{"formula": "KNa3WO5", "sg": "C2/m", "xc": "HSE06 hybrid DFT", "computed minimum direct band gap [eV]": 5.39, "computed band gap with SOC [eV]": 5.30, "computed smallest direct gap including spin–orbit coupling (SOC) [eV]": 5.32}
{"formula": "Ru2MgO6", "sg": "P4_2/mnm, tetragonal", "xc": "HSE06 hybrid DFT", "computed minimum direct band gap [eV]": 1.45}
{"formula": "ScRhCuAl", "sg": "F-43m", "xc": "r2SCAN meta-GGA", "mean Bader atomic volume of scandium [Å3]": 9.8, "mean Bader atomic volume of rhodium [Å3]": 24.1, "mean Bader atomic volume of copper [Å3]": 16.3, "mean Bader atomic volume of aluminum [Å3]": 9.2}
{"formula": "Ni14MnCr", "sg": "P4/mmm, tetragonal", "xc": "r2SCAN meta-GGA", "Ni–Ni nearest-neighbor distance [Å]": 2.45, "nearest-neighbour Cr–Ni distance [Å]": 2.48, "nearest-neighbour Mn–Ni distance [Å]": 2.48}
{"formula": "Al2Rb2As2O7", "sg": "P-3m1, trigonal", "xc": "r2SCAN meta-GGA", "ΔE_hull [meV per atom]": 0.0, "atomization energy per atom [eV atom⁻¹]": 4.96, "ρ [g/cc]": 3.61}
{"formula": "NbTa2B2", "sg": "P4/mbm, tetragonal", "xc": "r2SCAN meta-GGA", "E_form [eV atom⁻¹]": -0.73}
{"formula": "Au4SrSi", "sg": "Cmcm, orthorhombic", "xc": "r2SCAN meta-GGA", "unscreened Drude plasma energy [eV]": 3.78, "minimum Drude plasma frequency over polarization directions [eV]": 3.24, "Q_LSP (−ε′/ε″) at 633 nm": 0.83, "percentage of solar radiation absorbed by an opaque slab [%]": 33, "daylight transmittance of a 10 nm film [%]": 32, "spectral width of the hyperbolic regime [eV]": 0.00}
{"formula": "Ag3K4Cl10", "sg": "I4/mmm, tetragonal", "xc": "r²SCAN+rVV10", "partial DOS of Ag 4d states at EF per eV and Ag atom": 0.48, "partial DOS of Cl 3p states at EF per eV and Cl atom": 0.26}
{"formula": "Co2HfAl", "sg": "Fm-3m", "xc": "r2SCAN meta-GGA", "lightness (L*)": 72, "CIELAB a*": 2, "b* coordinate in CIELAB colour space": -3, "chroma (C*ab)": 4}
{"formula": "Pd2Au3In2", "sg": "C2/m", "xc": "r2SCAN meta-GGA", "E_form [eV atom⁻¹]": -0.32}
{"formula": "C5H10Br2O2", "sg": "P21/c", "xc": "r²SCAN+rVV10", "average electron effective mass [m_0]": 2.90}
{"formula": "AuPd2Y8", "sg": "C2/m, monoclinic", "xc": "r2SCAN meta-GGA", "elastic stiffness C46 [GPa]": 1.1}
{"formula": "Sn3Mo2Zr4C3", "sg": "C2/c, monoclinic", "xc": "r2SCAN meta-GGA", "volume per atom [A^3/atom]": 16.7}
{"formula": "ScVSb", "sg": "Pnma", "xc": "r2SCAN meta-GGA", "magnetic moment per atom [μ_B/atom]": 0.00}
{"formula": "Hg2LiCs3F9", "sg": "P-3m1, trigonal", "xc": "r2SCAN meta-GGA", "magnetic moment per atom [μ_B/atom]": 0.07}
{"formula": "InScS3", "sg": "P2_1/m, monoclinic", "xc": "r²SCAN+rVV10", "bulk modulus B0 [GPa]": 32}